At the HSE06 ΔSCF on r²SCAN geometries level, a Ga atom (with a share of the trapped electrons; neighbours O at 1.87, 1.87 and 1.91 Å; nearest metal In at 2.67 Å; 1.76 Å from the defect) at an O vacancy (charge 0; the missing O was bonded to 1 In, 2 Ga and 1 Zn; nearest metals In at 1.4 Å, Ga at 1.8 Å, Zn at 2.5 Å, Ga at 2.5 Å and Ga at 3.5 Å) in amorphous In-Ga-Zn-O (In:Ga:Zn = 1:2:1) (remark: not checked against measurements; a learned potential made the glass) shows a Ga 2p core-level shift (CLS) from the mean Ga binding energy in the pristine film of -0.43 eV. According to r²SCAN+rVV10, the etch step (*O)2SiF2 + HCl(g) → (*O)SiClF2 + *OH (HCl breaking the Si-O back bond) on α-quartz SiO2(0001) with 9.7 geminal silanols per nm² (1.44 nm² cell) (remark: the saddle covers only a later part of the step) has a zero-point correction to the activation barrier from the adsorbed state of 0.08 eV and a ΔZPE‡ (separated reactants → TS) of 0.14 eV. According to r²SCAN+rVV10, Sc-doped wurtzite GaN with Sc on 41.7% of cation sites ((0001) thin film, in-plane biaxial strain -3%, one Ga28Sc20N48 quasirandom supercell, homogeneous ferroelectric switching along the path through the planar h-BN-like configuration) has a transition-state volume per cation of 23.32 Å3, a c/a ratio in the transition-state geometry of 1.594 and a calculated bandgap (at the transition state) of 2.68 eV. According to HISS + one-dimensional multiphonon theory with HSE06 coupling, Zr on Hf's site next to interstitial H in monoclinic HfO2 (P21/c) (net spin 1 μB at charge 0 and 0 μB at charge -1, in a metastable form at charge -1) (remark: one charge is never the lowest (negative U); a lower electronic state was found; near or past the s-wave limit, so it only shows fast capture; such values missed their lab check badly, and real capture can be far faster) has a σn(T = 300 K) for direct multiphonon capture of an electron at a defect of charge 0 of 4.5e-16 cm². According to B2GP-PLYP-D3(BJ)//ωB97X-D3(BJ), the gas-phase dissociation InF2Cl → InFCl + F (remark: not checked against measurements) has a BDE(0 K) of 4.36 eV. According to r2SCAN, an In atom (bonded to 4 O and 1 H; to 5 O without the defect; 1.83 Å from the defect) at interstitial H (charge -1; as H on metal; nearest metals Ga at 1.8 Å, In at 1.8 Å, Zn at 2.9 Å, In at 3.0 Å and In at 3.3 Å) in amorphous In-Ga-Zn oxide (In:Ga:Zn = 3:1:2) (remark: not checked against measurements; a learned potential made the glass; usually not the lowest form at this charge; without the cell's charged background, about 0.2 eV higher per unit of positive charge; with the core hole its sign may differ) has an In 1s XPS binding energy shift (initial-state approximation) referenced to the mean of all In sites in the defect-free film of -0.01 eV and an In 1s BE shift (initial state only, same atom, defective minus pristine) of -0.09 eV. According to transition-state theory on r²SCAN+rVV10 (no better than guessing on published processes), the initial uptake of MoOCl4 after the inhibitor (dimethylamino)trimethylsilane (100 Pa; a full layer wherever it stays) on bare TiN(100) versus amorphous SiO2 with 4.1 OH per nm² (precursor at 10 Pa) (remark: this method missed its lab check on sticking probabilities; first steps on ideal surfaces, not a film's selectivity; one patch of a glass that a learned potential made; the slab has a lower form; this approach missed its lab check on selectivity) has a log₁₀ of the uptake selectivity ratio, TiN(100) over SiO2, at 250 °C of 18.9. At the PBEsol level, O at the coincidence interface of Ir(111) with Si-terminated 3C-SiC(111) (one solute atom per 0.77 nm², matched at 4:3 surface cells, rotated by 30°, SiC strained by 1.9% and 1.9%) (remark: the same calculation in r2SCAN missed its lab check; an idealized interface, with no sites tried inside the SiC; the conductor would break within itself first) shows an effect of solute on work of separation, per solute atom, Rice-Wang (positive = cohesion-enhancing, negative = embrittling), Ir-side fracture surface carrying the solute of -1.52 eV.